Calculated properties

We ran PBEsol on HSE06 geometries on a nearest-neighbor Sr_{Zr}–Ta_{Zr} pair in baddeleyite (zirconium oxide) (charge -2, spin 1/2, about C1 symmetry, nucleus: Zr with 7 O at 1.99 to 2.32 Å, 3.92 Å from the atom with the most spin) (remark: hardly checked against measurements for such a metal; the isotropic part is numerically unsure by about 3 MHz; the isotropic part lacks core polarization) and found that its isotropic ⁹¹Zr HFCC is 9.21 MHz.
We ran HSE06 hybrid DFT on a nearest-neighbor N_{O}–Y_{Zr} pair in hafnium zirconate (HfZrO4) (space group Pc) (polar orthorhombic phase, Hf and Zr in alternate (001) planes, charge +1, spin 1/2, on the O site with 2 Hf and 1 Zr at a mean 2.11 Å, about C1 symmetry, nucleus: Zr with 7 O at 1.99 to 2.26 Å, 2.99 Å from the atom with the most spin) (remark: the isotropic part is numerically unsure by about 3 MHz; the isotropic part lacks core polarization) and found that its isotropic ⁹¹Zr HFCC is -5.74 MHz.